With PET-MAD-S 1.6 (machine-learned potential), we obtain for ZrWSn2Se3S5 in P1 a B<sub>0</sub> of 36 GPa.

With MACE-MPA-0 (machine-learned potential), we obtain for IrBa<sub>2</sub>H<sub>5</sub> in I4mm a B<sub>0</sub> of 35 GPa.